First-principles data

With r2SCAN, we obtain for lanthanum iridium oxide (LaIrO3) (space group Pnma) an orientationally averaged coefficient of linear thermal expansion αL at 300 K from fully quasiharmonic r²SCAN calculations of 6.5 10⁻⁶/K and a degree of cancellation of the positive thermal expansivity contribution by negative-γ phonon modes at T = 300 K (r2SCAN meta-GGA) of 0.00 %. Calculations on AsSiTi (space group P4/nmm) with r2SCAN yield an orientationally averaged coefficient of linear thermal expansion αL at 300 K from fully quasiharmonic r²SCAN calculations of 10.7 10⁻⁶/K, a degree of cancellation of the positive thermal expansivity contribution by negative-γ phonon modes at T = 300 K (r2SCAN meta-GGA) of 0.00 %, a min. directional CLTE (r2SCAN, 300 K) of 8.5 10⁻⁶/K and a maximum directional CTE α_max (r2SCAN, 300 K) of 11.1 10⁻⁶/K.